Computed values

According to DFT-r2SCAN, the Fe2P-type Ni2P (11-21) surface has an adsorption energy of intact H2O (r²SCAN) of -0.45 eV.
At the DFT-r2SCAN level, the Ni2Ge (001) surface (P4/nmm) shows an adsorption energy of intact H2O (r²SCAN) of -0.53 eV.
According to DFT-r2SCAN, the KAlSi (001) surface (P4/nmm) has an adsorption energy of intact H2O (r²SCAN) of -0.63 eV.
At the DFT-r2SCAN level, the (111) surface of CaPt12Zn3 (Im-3m) shows an adsorption energy of intact H2O (r²SCAN) of -0.84 eV.
At the DFT-r2SCAN level, the Pd7Tl (112) surface (P4/mmm) shows an adsorption energy of intact H2O (r²SCAN) of -0.37 eV.
According to DFT-r2SCAN, the D03 Fe3Si (110) surface has an adsorption energy of intact H2O (r²SCAN) of -0.48 eV.
At the DFT-r2SCAN level, the Na2Ni3Ge5 (010) surface (Ibam) shows an adsorption energy of intact H2O (r²SCAN) of -0.52 eV.
At the DFT-r2SCAN level, the CoNi3Si4 (011) surface (Pm) shows an adsorption energy of intact H2O (r²SCAN) of -0.62 eV.